Calculations on a neutral vacancy on the Mg sublattice (site 1 of 3) in VMg6CaO8 (space group P4/mmm) (32-atom cell, from the pure elements) with r²SCAN+D3(BJ)-ATM (remark: doubtful: the run may have ended in a false, metastable or unconverged electronic or spin state) yield an energy of formation of 5.23 eV.
Calculations on a neutral vacancy on the S sublattice (site 7 of 8) in Mo2TiWS8 (space group P3m1) (36-atom cell, from the pure elements) with rVV10 yield an energy of formation of 3.11 eV.
Calculations on a neutral vacancy on the Al sublattice (site 1 of 3) in Al3GaIn2As6 (space group P3m1) (36-atom cell, from the pure elements) with r²SCAN (remark: doubtful) yield an energy of formation of 3.50 eV.
With BEEF-vdW, we obtain for a neutral vacancy on the S sublattice (site 7 of 8) in Zn5Hg3S8 (space group Pm) (32-atom cell, from the pure elements) (remark: doubtful: it includes the strain energy of another functional's geometry) an energy of formation of 1.54 eV.
With GGA-PBEsol, we obtain for a neutral N antisite on the C site in NaHCN2 (space group Pbcm) (40-atom cell, from the pure elements) an energy of formation of 2.08 eV.
With PET-OMat-S (machine-learned potential), we obtain for a neutral native As interstitial in Ga8As7Sb (space group P3m1) (48-atom cell, from the pure elements) an energy of formation of 2.42 eV.
With r²SCAN+D3(BJ), we obtain for a neutral Sc-on-Pt antisite in Sc5PtPd2 (space group Fmmm) (32-atom cell, from the pure elements) an energy of formation of 3.67 eV.
With GGA-PBEsol, we obtain for a neutral Ga vacancy (next to 1 Ga and 1 Pt) in Y3PtGa3 (space group P-1) (28-atom cell, from the pure elements) an energy of formation of 2.41 eV.
With GGA-PBEsol, we obtain for a neutral Ag antisite on the La site (17-fold site) in Zn6Ag5La3 (space group C2/m) (28-atom cell, from the pure elements) an energy of formation of 2.14 eV.
Calculations on a neutral Cu interstitial in Mg2CdZn5O8 (space group R3m) (48-atom cell, from the pure elements) with r²SCAN yield an energy of formation of 2.26 eV.
With MS1, we obtain for a neutral vacancy on the Ru sublattice in CoRuVSi3 (space group R3m) (24-atom cell, from the pure elements) (remark: doubtful: it includes the strain energy of another functional's geometry) an energy of formation of 0.92 eV.
Calculations on a neutral vacancy on the O sublattice (site 3 of 4) in Lu2Si2O7 (space group P4_12_12) (44-atom cell, from the pure elements) with GGA-PBEsol yield an energy of formation of 5.69 eV.